[r2SCAN] SSe7Si2Sn2 (P1, triclinic): ρ = 4.182 g/cc, avg. NN distance r_NN = 2.291 angstrom, lattice constant a = 6.033 angstrom, cell parameter along the b axis = 6.410 angstrom, length of lattice vector c = 10.66 angstrom, mean bond length at the Sn site for 4-fold coordination = 2.545 angstrom
[r2SCAN] W3MoN4 (Pmn21): mean density of states in a window of roughly ±0.4 eV centred on E_F = 0.510 states/eV per atom
[PBEsol] AlMg4Sb (R-3m, rhombohedral), Ag at the Mg position (10-fold site), 1 in 16: substitution energy E_sub = 0.01 eV
[PBEsol] Ge3SiTi2 (P2/c, monoclinic): lattice constant a = 4.931 angstrom, cell parameter along the b axis = 8.445 angstrom, length of lattice vector c = 4.992 angstrom, ρ = 6.277 g/cc, avg. NN distance r_NN = 2.588 angstrom, ∠(a, c) of the conventional cell = 119.6 degrees
[PBE] Na2OTe (P31m, trigonal): lattice constant a = 8.051 angstrom, length of lattice vector c = 5.154 angstrom
[PBEsol] BeS3SeZn3(11-20) surface (P3m1, trigonal), 7.5 Å film: valence band maximum below the vacuum level = 6.00 eV
[PET-MAD-S 1.6 (machine-learned potential)] MoW7 (P-4m2, tetragonal), neutral vacancy on the Mo sublattice, 32-atom cell, Mo-rich: defect formation enthalpy ΔH_f = 3.59 eV
[AM05] Fe (I4/mmm), Co substituting for Fe, 1 in 32 (remark: doubtful: it includes the strain energy of another functional's geometry): substitution energy E_sub = 0.14 eV
[WC] O4PtRh (Cmmm, orthorhombic): mean density of states in a window of roughly ±0.2 eV centred on E_F = 0.667 states/eV per atom
[PBEsol] AlAsGa4P4 (Imm2, orthorhombic): calculated E_g (direct) = 1.363 eV
[PBEsol] AlAs5Ga4(100) surface (Imm2, orthorhombic), 4.0 Å film: avg. NN distance r_NN = 2.407 angstrom, distance between the top and bottom atomic planes of the slab = 2.531 angstrom, minimum interatomic distance = 2.406 angstrom
[HSE06] C6Si5Sn (Pm, monoclinic): calculated band gap E_g = 1.69 eV